SiO2-Al2O3-Y2O3 glass (molar ratio 85.1:10.3:4.6) / a learned potential / density 2.488 g/cm³ / number density 68.633 atoms/nm³ / mean coordination of the cations 4.196
Se36Si35Ge29 glass / r2SCAN+rVV10 (remark: a learned potential made the glass) / density 3.983 g/cm³ / Young's modulus 52.448 GPa / mean coordination 3.267 / mean bond length 2.388 Å / formation energy -0.086 eV/atom
amorphous As22Ge16Si9Se32.9S20.1 / a learned potential / density 3.581 g/cm³ / number density 34.208 atoms/nm³ / mean coordination 2.721
amorphous In40Zn37Zr23 oxide / r2SCAN+rVV10 (remark: a learned potential made the glass) / density 6.02 g/cm³
glassy Ni60Nb31Mo9 / r2SCAN meta-GGA (remark: a learned potential made the glass) / density 9.042 g/cm³ / mean coordination 12.137 / mean bond length 2.660 Å / formation energy -0.058 eV/atom
Si0.67Ta0.24Y0.09O1.56N0.34 glass / a learned potential / density 3.955 g/cm³ / number density 69.128 atoms/nm³ / mean coordination of the cations 4.453
SiO2-TiO2-GeO2 glass (21 mol% TiO2 and 5 mol% GeO2, balance SiO2) / r2SCAN+rVV10 (remark: a learned potential made the glass) / density 2.518 g/cm³ / Young's modulus 64.021 GPa / mean coordination of the cations 4.135 / mean bond length 1.675 Å / formation energy -2.953 eV/atom
glassy Zr71Ni29 / r2SCAN meta-GGA (remark: a learned potential made the glass) / density 7.015 g/cm³ / mean coordination 12.367 / mean bond length 3.025 Å / formation energy -0.153 eV/atom